Simulation summary

Sc3HfPd4 (R-3m) by HSE06 -> density of states within about 0.2 eV of the Fermi energy 0.498 states/eV per atom
Ti3TaSn2 (P-3m1), (10-10) surface, 4.0 Å film by vdW-DF-C09 -> theoretical bandgap energy 0.00 eV
Gd3Cu3Sb4 (I-43d), Sn_Sb, site fraction 1/16 by HISS (remark: doubtful) -> theoretical width of the largest electronic gap close to EF 0.431 eV
TaNi2P2, (11-20)-oriented film, ca. 15 Å thick, in the ordered crystal's own setting, outermost Ni sites occupied by Pt by HSE06 -> density of states within about 0.2 eV of the Fermi energy 0.357 states/eV per atom
Ge2O3, neutral v_Ge (3-fold site) in a sheet, simulation box of 30 atoms by LDA -> valence band maximum below the vacuum level 6.45 eV
tausonite (SrTiO3), As_O, site fraction 1/24 by r2SCAN (remark: doubtful: the cell's symmetry or starting geometry may have kept it from a lower structure) -> mean distance between the dopant and its 2 nearest neighbours 2.283 Å, relative variation of the volume per atom 5.017 %
Pb5S2SeTe2 (C2/m) by PET-OMAD-S (machine-learned potential) -> volume per atom 29.2 Å³ per atom
Hf3Ir2RhAl3 (P-62m), (10-10) surface, 6.2 Å film by MS-PBEl -> density of states within about 0.2 eV of the Fermi energy 0.797 states/eV per atom
Zr5Se4 (I4/m), (1 1 0) surface, t_film = 21.9 Å by BEEF-vdW -> density of states within about 0.2 eV of the Fermi energy 0.601 states/eV per atom
Hf3Co2Zn3 (P-62m), (10-10) surface, 5.8 Å film by r2SCAN -> surface energy 2.33 J/m^2
Ag3Sn, (0001) film, about 7 Å thick by PBEsol+D3 -> theoretical bandgap energy 0.00 eV
Sc4GaAl3N8 (Cm), C_N (site 6 of 8), site fraction 1/24 by PBEsol -> total magnetic moment per cell 1 Bohr magnetons, maximum local spin moment 0.458 Bohr magnetons
Pt2Cu (I4/mmm), (001) surface, 22.3 Å film by MEAM (force field) -> surface energy 2.08 J/m^2
CdZnTe2 (P1), Al_Zn (site 1 of 3), site fraction 1/6 by PET-OMat-S (machine-learned potential) -> ΔE_sub 0.55 eV
Hf5Te8 (C2/m), neutral Hf vacancy (site 1 of 3), 26-atom cell by HSE06 -> density of states within about 0.4 eV of the Fermi energy 0.299 states/eV per atom
Y4N2Te3 (C2/m), (0 1 0) surface, t_film = 4.0 Å by HSE06 -> valence band maximum below the vacuum level 6.09 eV